With r2SCAN+rVV10, we obtain for bilayer α-In2Se3 with oppositely polarized layers (tetrahedral sides outward) in AbBcA BaCcB registry (registry given bottom first, anions in caps, applied E_z = D/ε0 with z pointing up, frozen ions) (remark: not checked against measurements) a calculated band gap E_g under a 2 V/nm external electric field of 0.907 eV.

With HISS, we obtain for Si on Ga's site next to a vacancy of O in InGaZnO4 (space group P2/m) (with its cations ordered, on the O site with 1 Ga + 3 In neighbours at a mean 2.15 Å, net spin 0 μB at charge +3 and 1 μB at charge +2) (remark: one charge is never the lowest (negative U); the pair isn't bound at some charges; from an extrapolated curve; such values missed their lab check) a ΔE_rel at q = +2, initial geometry q = +3 of 0.96 eV and a Huang–Rhys S of the final charge state +2 after a vertical transition at the geometry of charge state +3 of 41.

Calculations on the reaction EtOH → OEt* + H* (by O-H scission, opening one of the surface's Si-O bonds; EtOH = ethanol) on methylated a-SiO2 representing SiOCH, with surface densities of 2.8 nm⁻² for Si-CH3 and 1.4 nm⁻² for OH (1.45 nm² supercell) with rev-vdW-DF2//r2SCAN+rVV10 (remark: r2SCAN+rVV10 missed its lab check on barriers; one patch of a glass that a learned potential made; the slab may have a lower form) yield an energy barrier with respect to the adsorbed state of 0.96 eV and a transition-state energy relative to the separated reactants of 0.23 eV.

With HISS + transition-state theory with r2SCAN prefactors, we obtain for interstitial H in a non-crystalline In-Ga-Zn mixed oxide (In:Ga:Zn = 4:1:1 by moles of metal) (model 1 (174 atoms/cell)) (remark: a learned potential made the glass; the activation energy is too high, to judge by measurements) a log10 of the defect diffusion coefficient in cm²/s for charge state +1 at 100 °C of -24.8, a log10 of the defect diffusion coefficient in cm²/s for charge state +1 at 200 °C of -19.7, a log10 of the defect diffusion coefficient in cm²/s for charge state +1 at 300 °C of -16.3 and a log10 of the defect diffusion coefficient in cm²/s for charge state +1 at 400 °C of -14.0.

Calculations on phenol adsorbed on bare TiN(100) (non-dissociative adsorption, θ = 0.86 nm⁻²) with r2SCAN+rVV10 yield a deformation energy of the substrate of 0.06 eV, a ΔE_def of the adsorbate of 0.06 eV, an interaction energy of the deformed adsorbate and surface of -1.24 eV and a nonlocal vdW term of the adsorption energy of -0.53 eV.

Calculations on an O vacancy with added 2 H near the interface of amorphous HfO2 on amorphous InGa3Zn2O8 (2.5 Å into the amorphous InGa3Zn2O8 from interface 1) with r²SCAN (remark: one site in one model; one charge is only metastable; includes a wider rearrangement of the stack; the same calculation in HSE06 missed its lab check) yield an E_t − E_v (+2/+1), a-InGa3Zn2O8 of 3.35 eV and an E_t − E_v (+2/0), a-InGa3Zn2O8 of 2.73 eV.

Calculations on the reaction Al(CH3CH(CH2)CH3)3(g) + IrH(PF3)4(g) → IrAl(s) + 3 CH3C(CH2)CH3(g) + 4 PF3(g) + 2 H2(g) with ωB97M(2) with measured sublimation enthalpies and rev-vdW-DF2's formation energy of the solid (remark: the same calculation in ωB97M-V missed its lab check) yield a reaction enthalpy at 298 K of 3.29 eV.

Calculations on gaseous SnMe3(OH) (name: hydroxotrimethyltin) with binary-encounter-Bethe (BEB) theory on Hartree-Fock orbitals with an ωB97M-V threshold (remark: not checked against measurements) yield a total electron-impact ionization cross section at the peak of 14.2 Å² and a position of the maximum in the electron ionisation cross-section of 74 eV.

Calculations on Mg on Si's site in diamond cubic Si (space group Fd-3m) with HSE06 (remark: a charge may not be stable; may be too deep) yield an ε(−1/−2) − E_v of 0.92 eV and an E_c − ε(−1/−2) of 0.22 eV.

Calculations on (110) cleavage through a layer of substitutional Ge on Fe sites in Fe (space group Im-3m) (Γ_Ge = 4.55 nm⁻² (1 per 4 primitive 2D cells), cell charge q = 0, cleaved between atomic planes spaced by 1.97 Å) with PBEsol yield an unrelaxed separation energy at an opening displacement of 2.2 Å of 4.593 J/m² and a decohesion energy for complete rigid separation of 4.998 J/m².

With r2SCAN+rVV10, we obtain for a free-standing (111) film of 5 cation layers cut from cubic (Fm-3m) HfO2 (in-plane lattice relaxed, with areas as cut, bare, held to its symmetry) (remark: not checked against measurements; keeps its phase only while its symmetry is held) a mean cation Bader charge Q_B in cation layer 1 from the surface, averaged over the upper and lower faces of 2.68 e, a mean cation Bader charge Q_B in cation layer 2 from the surface, averaged over the upper and lower faces of 2.69 e and a mean cation Bader charge Q_B in cation layer 3 from the surface, averaged over the upper and lower faces of 2.70 e.

Calculations on a freestanding (001)-oriented tetragonal ZrO2 (P42/nmc) thin film with a thickness of 6 cation layers (orientation given for a 3.6 × 3.6 × 5.2 Å bulk cell, each surface carrying 2 adsorbed H2O per 26 Å²) with r2SCAN+rVV10 (remark: not checked against measurements; the film left that phase as it relaxed, and what it became depends on the search) yield an average bond length in cation layer 1 from the surface (averaged over both surfaces) of 2.131 angstrom, an average bond length in cation layer 2 from the surface (averaged over both surfaces) of 2.123 angstrom and an average bond length in cation layer 3 from the surface (averaged over both surfaces) of 2.125 angstrom.

Calculations on the reaction Al(CH3)3F* + RhF5* → Al(CH3)2F* + Rh(CH3)F5* on the Al/Rh-terminated RhAl(110) surface with harmonic transition-state theory on r2SCAN+rVV10//rev-vdW-DF2 (remark: the same calculation in rev-vdW-DF2 missed its lab check on barriers; only an estimate, as no saddle converged; further bonds break past the saddle) yield a base-10 logarithm of the per-site forward rate constant in s⁻¹ at 200 °C and unit coverages of -3.9, a base-10 logarithm of the per-site forward rate constant in s⁻¹ at 300 °C and unit coverages of -1.0, a base-10 logarithm of the per-site forward rate constant in s⁻¹ at 400 °C and unit coverages of 1.1 and a log10 of the reverse reaction rate per site in s⁻¹ at unit coverages and 300 °C of 5.6.

With r2SCAN+rVV10, we obtain for Er-substituted anatase TiO2 with 2 Er on the Ti sublattice and 1 vacancy on the O sublattice per 8 f.u. (most favorable arrangement found, P1 symmetry, no external stress, a ≤ b in the ideal anatase frame) (remark: not checked against measurements; the anatase cell is probably only metastable; the anatase cell is partly reconstructed; an anion lies between two sites, so this means little; includes local shifts around the defects) a polar displacement parallel to a averaged over titanium sites of 0.050 angstrom, a site-averaged Ti polar displacement δ_b of 0.002 angstrom, an average Ti polar off-centering along c of 0.052 angstrom and a formal-charge ionic polarization of 13.0 μC/cm².

With PBEsol, we obtain for RhSi (space group Pnma) (remark: not checked against measurements) a Schottky disorder energy per formula unit, well-separated vacancies of 4.44 eV, an energy to form two complementary antisites, unbound and far apart of 6.03 eV, an E_FP(Rh) for a non-interacting vacancy and interstitial of 5.32 eV and an E_FP(Si) for a non-interacting vacancy and interstitial of 5.29 eV.

With r2SCAN+rVV10, we obtain for a freestanding (112)-oriented tetragonal Hf0.5Zr0.5O2 (P42/nmc) thin film with a thickness of 8 cation layers (indexed using lattice parameters 3.6, 3.6 and 5.2 Å, Hf planes alternating with Zr planes, 3 additional peroxidic O per 37 Å² on each of the two surfaces) (remark: not checked against measurements; it may have no barrier to the lower form; only metastable) a Δd_1,2/d_bulk (cation layers counted from the higher-vacuum-level face) of -2.4 %, a Δd_2,3/d_bulk (cation layers counted from the higher-vacuum-level face) of -0.9 %, a Δd_3,4/d_bulk (cation layers counted from the higher-vacuum-level face) of 3.7 %, a Δd_4,5/d_bulk (cation layers counted from the higher-vacuum-level face) of -3.5 %, a Δd_5,6/d_bulk (cation layers counted from the higher-vacuum-level face) of 2.5 % and a Δd_6,7/d_bulk (cation layers counted from the higher-vacuum-level face) of 1.9 %.

Calculations on AlMe adsorbed on bare Cu(111) (non-dissociative adsorption, θ = 1.14 nm⁻²) with r2SCAN+rVV10 yield a shortest Al-Cu bond length between adsorbate and surface of 2.40 angstrom, a largest Δd(Al-C) on adsorption of -0.041 angstrom and a largest Δd(C-H) on adsorption of -0.004 angstrom.

With ωB97M-V/SMD//B3LYP-D4, we obtain for the reaction of Ga(OH)2(H2O)–OGa(OH)2(H2O) (model compound for Ga2O3) with HF and the H3O⁺ ion that cleaves the Ga–O linkage in water (with 3 extra waters treated explicitly, 1 mol L⁻¹ preassembled etchant, metal first coordinates the incoming group) (remark: this method missed its lab check; the metal has fewer neighbors than in many solids, so may react far more easily than its film; the metal may hold too few waters; ωB97M-V's barriers on metals are below measured ones; forms with a further bridge, which can be much lower, were left out) a free energy of activation ΔG_act (25 °C, max. rise from reactants or any prior minimum) of 51.1 kJ/mol and a log10 of the Eyring rate constant per bond (s⁻¹) at 25 °C and 1 M preassociated etchant of 3.8.

With rev-vdW-DF2, we obtain for the reaction Ru(C6H6)(chd)* → Ru(chd)* + C6H6* on Ru(0001) precovered with 7.5 O per nm² (1.59 nm² cell, chd: 1,3-cyclohexadiene) (remark: this method missed its lab check on clean surfaces' barriers; DFT didn't follow the whole path; the saddle is mainly another motion than the bond's breaking) an energy barrier for the surface reaction from the adsorbed initial state of 1.20 eV.

With r²SCAN, we obtain for a Ga atom (bonded to 4 O; 3.70 Å from the defect) at interstitial H (charge -1; as H on metal; nearest metals Ga at 1.6 Å, Ga at 2.0 Å, Ga at 2.8 Å, In at 3.2 Å and In at 3.2 Å) in amorphous In-Ga mixed oxide with a molar In-to-Ga ratio of 1:1 (remark: not checked against measurements; a learned potential made the glass; usually not the lowest form at this charge; without the cell's charged background, about 0.2 eV higher per unit of positive charge; with the core hole its sign may differ) a Ga 1s binding energy shift without final-state effects, relative to the Ga average in the defect-free film of -0.13 eV and an initial-state Ga 1s core-level binding energy shift relative to the same atom in the defect-free structure of -0.07 eV.

Calculations on the gas-phase protolysis Al(CH3)3 + HCl → Al(CH3)2Cl + CH4 with transition-state theory with Eckart tunneling on CCSD(T)//ωB97X-D3(BJ) (remark: the same calculation in ωB97M-V missed its lab check on rates; overstated, as the saddle lies below the reactants) yield a log10 k_HPL at 100 °C (k in cm³/molecule/s) of -13.8, a log10 k_HPL at 200 °C (k in cm³/molecule/s) of -13.6, a log10 k_HPL at 300 °C (k in cm³/molecule/s) of -13.4 and a log10 k_HPL at 400 °C (k in cm³/molecule/s) of -13.2.

Calculations on the dissociative attachment process e + TaF3 → F + TaF2⁻ in the gas phase with PBE0-D3(BJ)//ωB97X-D3(BJ) (remark: not checked against measurements; a ground state's spin is unsure) yield a 0 K thermochemical limit for the reaction of 5.11 eV.

With r2SCAN on HSE06 geometries, we obtain for C on N's site in beta-Si3N4 (space group P63/m) (charge 0, spin 1/2, on the N site with 3 Si at a mean 1.73 Å, about C3h symmetry, nucleus: N with 3 Si at 1.74 Å, 2.84 Å from the atom with the most spin, mean of 2 alike) (remark: in a test radical the isotropic part was over 25% off the all-electron value) an isotropic ¹⁴N hfcc of 8.79 MHz and a dipolar hyperfine coupling T of ¹⁴N (A∥ = A_iso + 2T) of 3.80 MHz.

Calculations on the B interstitial in ordered In0.125Al0.875N (space group Cm) (chemically ordered alloy) with HSE06 (remark: a lower state may be missing; this method missed its lab check on levels) yield a FWHM at 300 K of the luminescence from hole capture by a centre of charge +2 of 0.79 eV.